First-principles data

gaseous Mg(NH2)(OtBu), name: amido(tert-butoxo)magnesium by ωB97X-D3(BJ) => Hirshfeld charge on the Mg atom 0.74 e, Hirshfeld charge on the amido ligand -0.35 e, Hirshfeld charge on the tert-butoxo ligand -0.39 e
the aqueous cleavage of the Sn-O bond of Sn(OH)3-OSn(OH)3 (a cluster model of SnO2) by F⁻, 1 further explicit water, etchant at 1 mol/L, a path on which the metal first binds the new group by PBE0-D3(BJ)/SMD//B3LYP-D4 (remark: this method missed its lab check; the change with temperature is unreliable; the metal has fewer neighbors than in many solids, so may react far more easily than its film; the metal may hold too few waters; with so few waters the separated reactants lie too high, so the etchant seems too reactive; ωB97M-V's barriers on metals are below measured ones; forms with a further bridge, which can be much lower, were left out) => log10 of the Eyring rate per bond in s⁻¹ (80 °C, 1 mol/L of etchant) 3.6
gaseous ZnMe(hfac), name: (hexafluoroacetylacetonato)(methyl)zinc by ωB97M-V//ωB97X-D3(BJ) (remark: not checked against measurements) => vertical ionization energy 10.02 eV, adiabatic ionization energy 9.51 eV, vertical electron affinity 1.23 eV, adiabatic electron affinity 1.77 eV, anion vertical detachment energy 2.21 eV
clean Mo(110) surface versus an a-TiO<sub>2</sub> surface with 4.1 OH groups per nm², initial uptake of MoO2Cl2 after the inhibitor 3-hexyne (100 Pa; a full layer wherever it stays), precursor gas at 10 Pa by transition-state theory on optB88-vdW//r2SCAN+rVV10 (no better than guessing on published processes) (remark: r2SCAN+rVV10 missed its lab check on sticking probabilities; first steps on ideal surfaces, not a film's selectivity; one patch of a glass that a learned potential made; this approach missed its lab check on selectivity; uptake on Mo(110) is rough; uptake on TiO2 is rough) => log10 of the uptake rate on Mo(110) over that on TiO2 (250 °C) -5.3, log10 of the uptake rate on Mo(110) over that on TiO2 (400 °C) -5.1, log10 of the uptake rate on Mo(110) over that on TiO2 (550 °C) -4.9
HF<sub>2</sub>⁻ attack on Si(SiH<sub>3</sub>)<sub>3</sub>–Cl (molecular model of silicon after a halogen etch) in water with rupture of the Si–Cl bond, direct mechanism with no adduct intermediate, 3 additional explicit waters, etchant concentration 1 mol/L by ωB97M-V/SMD//B3LYP-D4 (remark: this method missed its lab check) => electronic energy of the reactant complex relative to the separated reactants -41.4 kJ/mol, electronic energy of the product complex relative to the separated reactants -89.8 kJ/mol
one calcium atom on a suspended hexagonal BN single layer with one nitrogen monovacancy, at the highest point of the minimum-energy path through the sheet by r2SCAN+rVV10 => deformation energy of the sheet 7.23 eV
4H-SiC (P6<sub>3</sub>mc), S-on-C substitution, polytype: 4H, site: C (hexagonal), charge: +2 e by DFT-PBEsol => distance from S to Si (the 3 nearest Si) 2.17 Å, stretching force constant between S and Si (the 3 nearest Si) 9.0 eV/Å², distance from S to Si (the 4th nearest Si) 2.19 Å, stretching force constant between S and Si (the 4th nearest Si) 8.0 eV/Å²
one Ne atom on free-standing monolayer h-BN with a single N vacancy, the relaxed defect's two sides differ, and one is called the upper, at the transition state for passing through by r2SCAN+rVV10 => height above the sheet's mid-plane -0.19 Å, lateral distance from the defect's centre 0.74 Å, Bader charge of Ne -0.08 e, shortest distance from the guest Ne to the sheet's B 1.74 Å, widening of the opening (mean in-plane move of the nearest atoms away from the guest) 0.27 Å, largest displacement of an atom of the sheet 1.34 Å
polar orthorhombic (Pca21) HfO<sub>2</sub> with Y on 6.25% of the cation sites and Nb on 6.25% of the cation sites, cell relaxed to zero stress, single Hf<sub>28</sub>Y<sub>2</sub>Nb<sub>2</sub>O<sub>64</sub> SQS, all units switched together through Pbcm, oxygen penetrating the cation planes by DFT (LDA) (remark: not checked against measurements) => switching barrier 155.3 meV per formula unit, energy of the reversed state relative to the start, with the dopants left in place 0.9 meV per formula unit, spontaneous polarization (half the charge switched along c) 67.1 μC/cm²
aqueous oxidation of the Si-Si bond of Si(OSiH3)3-SiH3 (a cluster model of silicon under its native oxide) by H2O2, single-step oxidation in 1 M etchant, 3 extra water molecules treated explicitly by r2SCAN-D4/SMD//B3LYP-D4 (remark: this method missed its lab check) => Gibbs energy of the reactant complex relative to the separated reactants (25 °C) 36.1 kJ/mol, Gibbs energy of the transition state relative to the separated reactants (2 Si-O bonds form, Si-Si breaks, O-O breaks and 4 H transfers, 25 °C) 58.2 kJ/mol, Gibbs energy of the product complex relative to the separated reactants (25 °C) -505.6 kJ/mol
amorphous indium zinc oxide with an atomic In:Zn ratio of 5:1, H atom (neighbours Zn at 1.72 Å (which has 3 O), In at 2.10 Å (5 O); nearest O at 2.60 and 2.63 Å; H at 1.74 Å) with the most spin in its sphere at an O vacancy holding two H (charge +1; as two H on metals; the missing O was bonded to 4 In and 1 Zn; nearest metals Zn at 1.9 Å, In at 2.4 Å, In at 2.6 Å, In at 2.8 Å and In at 2.8 Å) by DFT-r2SCAN (remark: a learned potential made the glass; the structure isn't a minimum in HSE06; this form is never the stable one in HSE06) => isotropic ¹H hyperfine coupling 612 MHz, principal ¹H hyperfine value (smallest in size) 609 MHz, principal ¹H hyperfine value (middle in size) 611 MHz, principal ¹H hyperfine value (largest in size) 615 MHz
surface reaction Ti(C2H4)I3(a) → TiI3(a) + C2H4(a) over Al-terminated TiAl(110) (γ phase) by rev-vdW-DF2 (remark: this method missed its lab check) => activation barrier from the adsorbed reactant 0.46 eV